Simulation summary

At the r2SCAN level, BaNi2Cu2Au2ZnSn2 [Immm] shows a calculated band gap E_g of 0.0 eV.
According to HSE06, P4S5 [P212121] has a calculated band gap E_g of 3.3 eV.
According to HSE06, Ca3CoO4 [Pmmm] has a calculated band gap E_g of 2.9 eV.
At the HSE06 level, BaCaSi [Pnma] shows a calculated band gap E_g of 0.7 eV.
According to GW (G0W0@r2SCAN), HgF2 [Cmce] has a calculated band gap E_g of 3.5 eV.
At the r2SCAN level, BaCaMgTe3 [Cmcm] shows a calculated band gap E_g of 1.9 eV.
At the r2SCAN level, RuAl2Si [P4/nmm] shows a calculated band gap E_g of 0.0 eV.
At the DD-RSH-CAM with spin-orbit coupling level, Ba5(BO3)3Cl [C2221] shows a calculated band gap E_g of 7.3 eV.
According to r2SCAN, SrCaLu2O5 [Pbam] has a calculated band gap E_g of 3.8 eV.
At the r2SCAN level, Rb4Ba6Ni5Ir5O30 [P-3m1] shows a calculated band gap E_g of 0.6 eV.
At the HSE06 level, Sr3MnAsF5 [P63mc] shows a calculated band gap E_g of 2.3 eV.
According to G0W0 with spin-orbit coupling, BaZrSe3 [Pnma] has a calculated band gap E_g of 1.2 eV.
At the r2SCAN level, La2AgO4 [P21/c] shows a calculated band gap E_g of 0.5 eV.
According to HSE06, Gd2GeO5 [P21/c] has a calculated band gap E_g of 5.6 eV.
At the r2SCAN level, LiLaHf2N4 [Cmcm] (no spin) shows a calculated band gap E_g of 0.4 eV.
At the r2SCAN+rVV10 level, SrHo2O4 [Pnma] (remark: 4f levels left out) shows a calculated band gap E_g of 4.2 eV.
According to r2SCAN+rVV10, Al2RuMoSe6 [P-1] (no spin) has a calculated band gap E_g of 0.5 eV.
According to r2SCAN+rVV10, IrPtSnSiSb [P4/nmm] has a calculated band gap E_g of 0.0 eV.
According to HSE06, Ho2(SO4)3 [P2/c] (remark: 4f levels left out) has a calculated band gap E_g of 7.1 eV.
At the r2SCAN level, Zr2Cr3Si5 [Fmmm] shows a calculated band gap E_g of 0.0 eV.
At the HSE06 level, ScAl3C3 [P63/mmc] shows a calculated band gap E_g of 0.7 eV.
According to r2SCAN, Sc4Ni2In3Si [Pm] has a calculated band gap E_g of 0.0 eV.
According to r2SCAN, LiSr2IO6 [Fm-3m] has a calculated band gap E_g of 3.4 eV.
At the HSE06+D3 level, Bi2Cu2Se5 [R-3m] shows a calculated band gap E_g of 0.0 eV.
According to HSE06 with spin-orbit coupling, Cs5Ag5ZnAs4 [P2/m] has a calculated band gap E_g of 2.0 eV.
According to r2SCAN+D4, Nb2VS9 [P21/m] has a calculated band gap E_g of 0.3 eV.
At the HSE06 level, SrPrTc2O5N [I222] (remark: 4f levels left out) shows a calculated band gap E_g of 1.6 eV.
According to r2SCAN, TiV3C4 [R-3m] has a calculated band gap E_g of 0.0 eV.
At the r2SCAN level, Ta2VN4 [I-4m2] shows a calculated band gap E_g of 0.0 eV.
According to HSE06, Na2MgF4 [I4/mmm] has a calculated band gap E_g of 8.2 eV.
According to HSE06, PdTiO3 [Cmmm] has a calculated band gap E_g of 0.8 eV.
At the r2SCAN level, CaSc2O3 [P-3m1] shows a calculated band gap E_g of 0.0 eV.